Simulation summary

Calculations on Cd2AsI in I-42d with PET-MAD-S 1.6 (machine-learned potential) yield a Hill shear modulus of 10.37 GPa, a Hill-averaged Young's modulus of 27.87 GPa, a C11 of 35.89 GPa, a C12 of 25.05 GPa, a C13 of 25.61 GPa and a C33 of 45.12 GPa.

Calculations on cubic Mg4Te3O in No. 215 with SevenNet-0 (machine-learned potential) yield a cell volume per atom of 28 Å³ per atom.